Crystal	Symmetry	System	Functional	Remark	Result
C-substituted o-HfO₂ (Pca2₁, polar) with C on 3.12% of anion sites and compensating vacancies on 3.12% of O sites	-	stress-free, Hf32C2O60 cell	DFT (PBEsol)	-	mean static dielectric constant at fixed strain 24.0; εa at fixed strain (static, long axis) 20.9; strain-clamped static dielectric constant εbb 26.3; clamped static relative permittivity along the polar axis c 24.8
tantalum disilicide	P6₂22, No. 180	C40 structure, in tension along [10-10], other stresses relaxed	DFT (r2SCAN)	-	E_strain at tensile strain ε = 15% 222.9 meV atom⁻¹; E_strain at tensile strain ε = 17.5% 277.3 meV atom⁻¹
bare α-quartz SiO2(0001), closed by siloxane bridges	-	etch step (*O)3SiF + HF(g) + NH3(g) → (*O)2SiF2 + *OH + NH3(g) (HF breaking the Si-O back bond, with NH3 as the proton's relay; once the site has reacted with 1 HF), 1.44 nm² cell	HSE06-D3(BJ)//r2SCAN+rVV10 with a ωB97M-V cluster correction	not checked against measurements	simultaneous adsorption energy of both reactant molecules (below zero when bound) -0.90 eV; reaction energy ΔEr (free reactants → free products) -0.22 eV; ΔE (separated reactants → adsorbed products) -0.73 eV; desorption energy of the gas-phase product 0.51 eV
amorphous In₂O₃ (a-In₂O₃)	-	O atom (bonded to 3 In; 3.27 Å from the defect) (the higher in coupling of 2 such) at interstitial H (charge -1; as a hydroxyl; nearest metals In at 2.7 Å, In at 2.8 Å, In at 2.9 Å, In at 3.2 Å and In at 3.7 Å)	HSE06 on r2SCAN geometries	such values missed their lab check; a learned potential made the glass; metals trap two of the electrons, and in HSE06 such forms are almost never as stable as charge +1	¹⁷O quadrupole coupling constant (C_Q) 6.55 MHz
a-InGaZnO (In:Ga:Zn = 1:3:2)	-	O atom (bonded to 2 Ga and 1 Zn; 3.01 Å from the defect) at an O vacancy holding one H (charge +1; as H on metal; the missing O was bonded to 1 Ga and 3 Zn; nearest metals Zn at 1.9 Å, Zn at 1.9 Å, Ga at 2.4 Å, Zn at 3.0 Å and Ga at 3.4 Å)	DFT (r2SCAN)	not checked against measurements; a learned potential made the glass; without the cell's charged background, about 0.2 eV higher per unit of positive charge; with the core hole its sign may differ	initial-state ΔBE(O 1s) vs. the O mean in the defect-free film 0.10 eV; initial-state contribution to the O 1s binding energy shift, referenced to the same atom with no defect present -0.12 eV
amorphous In-Zn oxide (In:Zn = 1:2)	-	Zn atom (bonded to 5 O; 3.02 Å from the defect) at interstitial H (charge -1; as a hydroxyl; nearest metals Zn at 2.5 Å, Zn at 2.6 Å, Zn at 2.6 Å, In at 2.7 Å and In at 2.7 Å)	DFT (r2SCAN)	not checked against measurements; a learned potential made the glass; it may ionize in a larger cell; metals trap two of the electrons, and in HSE06 such forms are almost never as stable as charge +1; includes a lasting rearrangement of the glass; without the cell's charged background, about 0.2 eV higher per unit of positive charge; with the core hole its sign may differ	initial-state ΔBE(Zn 1s) vs. the Zn mean in the defect-free film -0.02 eV; initial-state contribution to the Zn 1s binding energy shift, referenced to the same atom with no defect present 0.06 eV
clean (111) surface of aluminum	-	N atom (in C6H18N3Sn; bonded to 2 C and Sn) of reacted Sn(NMe2)4 (split into C6H18N3Sn (on Al) and C2H6N (on Al)), coverage 0.91 per nm²	RPBE ΔSCF on r2SCAN+rVV10 geometries	its lab check passed, but had no case like this; other products may be lower; the hole is probably overscreened in this small cell; a charge-transfer final state, so the main line may lie higher	N 1s binding energy (referenced to the Fermi level, calibrated to one measured line) 397.74 eV
monoclinic HfO2(010) between TiN(001) electrodes with 7.5 more O per nm²	-	Hf atom (bonded to 5 O at 2.03 to 2.27 Å and 1 N at 2.05 Å; bonded to the added N; 3.0 Å into the monoclinic HfO2(010) from the electrode's outer plane) at N on O's site (1.5 Å into the monoclinic HfO2(010) from the electrode's outer plane) in a stack	r2SCAN ΔSCF	atoms' shifts narrowly missed their lab check; one small model of the interface; includes a wider rearrangement of the stack; the oxide's binding energies are probably too high	Hf 4f XPS binding energy difference (solid vs. Fermi level minus gas-phase HfF₄ vs. vacuum level) -9.13 eV